DFT results

* 2×1-reconstructed clean Si(001) surface at +1.5% biaxial in-plane strain, reaction Si2H6(g) → SiH3* + SiH3* (dissociative adsorption; the two halves go to the two atoms of one dimer) at whichever two nearby dimer atoms give the lowest path (bare Si and bare Si), 2.44 nm² cell: HSE06-D3(BJ)//r²SCAN+rVV10 (remark: r2SCAN+rVV10 missed its lab check on barriers; a lower path may exist) activation barrier (from the adsorbed state) 0.66 eV, transition-state energy (relative to the separated reactants) -0.08 eV, reverse barrier 2.68 eV, overall barrier (largest rise from any state to a later one) 0.66 eV
* a-SiO₂ slab with 4.1 surface OH per nm², reaction Si(OH)(OtBu)3 → C12H27O4Si* + H* (by O-H scission, opening one of the surface's Si-O bonds; Si(OH)(OtBu)3 = tris(tert-butoxy)(hydroxy)silane), 1.45 nm² cell: optB88-vdW//r²SCAN+rVV10 (remark: r2SCAN+rVV10 missed its lab check on barriers; one patch of a glass that a learned potential made; the slab has a lower form) activation barrier (from the adsorbed state) 1.32 eV, transition-state energy (relative to the separated reactants) -0.54 eV
* clean (110) face of GaAs, reaction Al (adatom) + Ga (top layer) → Al (top layer) + Ga (adatom) (an adatom's exchange into the top layer), 1.35 nm² cell: r²SCAN+rVV10 (remark: not checked against measurements) activation barrier 0.89 eV, reverse barrier (from an intermediate) 1.48 eV
* bare (100) face of TiN, reaction EtOH → OEt* + H* (by O-H scission, with the H going to the surface's N; EtOH = ethanol), 1.16 nm² cell: rev-vdW-DF2//r²SCAN+rVV10 (remark: r2SCAN+rVV10 missed its lab check on barriers) activation barrier (from the adsorbed state) 0.37 eV, transition-state energy (relative to the separated reactants) -0.40 eV